Calculated properties

Calculations on SnSiO4 (P312) (-1.5% biaxial strain in the (0001) plane) with rigid-ion Morse (force field) (remark: doubtful: the cell's symmetry or starting geometry may have kept it from a lower structure) yield an energy relative to the unstrained cell of 3.857 meV/atom and a mean in-plane stress, positive in tension of -2.127 GPa.
Calculations on MgTiF6 (magnesium fluorotitanate) (No. 163) (uniaxial strain ε = -1.5% along [0001]) with DFT (r2SCAN) yield an energy relative to the unstrained cell of 1.062 meV/atom and a uniaxial stress, positive in tension of -1.561 GPa.
With PET-OMat-S (machine-learned potential), we obtain for Y2MnS4 (No. 227) (uniaxial strain ε = +1% along [001]) an energy relative to the unstrained cell of 0.380 meV/atom and a uniaxial stress, positive in tension of 0.516 GPa.
Calculations on La2Fe2CoPtB4 (C222) (+1.5% uniaxial strain along [001], other dimensions held) with PET-MAD-S 1.6 (machine-learned potential) yield an energy relative to the unstrained cell of 2.338 meV/atom and a uniaxial stress, positive in tension of 3.531 GPa.
Calculations on Zr3Co3Zn2Hg (Amm2) (-4.5% biaxial strain in the (001) plane) with SevenNet-l3i5 (machine-learned potential) yield an energy relative to the unstrained cell of 25.00 meV/atom and a mean in-plane stress, positive in tension of -6.040 GPa.
Calculations on Mg8SeTe7 (Pmm2) (+4.5% uniaxial strain along [010]) with CHGNet 0.3.0 (machine-learned potential) yield an energy relative to the unstrained cell of 3.516 meV/atom and a uniaxial stress, positive in tension of 0.693 GPa.
With DFT (LDA), we obtain for ordered Rb0.5Li1.5S (No. 12) (+2.25% equibiaxial strain in (100), other strain components zero) an energy relative to the unstrained cell of 4.177 meV/atom and a mean in-plane stress, positive in tension of 1.490 GPa.
Calculations on Hf2TiSe6 (C2/m) (+1% uniaxial strain along [010]) with r2SCAN+D3(BJ) yield an energy relative to the unstrained cell of 0.812 meV/atom and a uniaxial stress, positive in tension of 1.172 GPa.